{"formula": "gas-phase ligand exchange Ru(acac)2(CO)2 + AlH3 → RuH(acac)(CO)2 + AlH2(acac)", "case": "acac: acetylacetonate", "xc": "ωB97X-D3(BJ)", "length of the new ruthenium–hydrogen bond in the first reaction product [Å]": 1.54, "Ru-H Mayer BO (bond formed, product 1)": 0.95, "first product's Hirshfeld charge on ruthenium [e]": 0.36, "distance between the newly bonded Al and O atoms in the second product [Å]": 1.84, "BO_Mayer(Al–O) of the new bond in product 2": 1.38, "partial atomic charge of aluminum in the second product (Hirshfeld method) [e]": 0.41}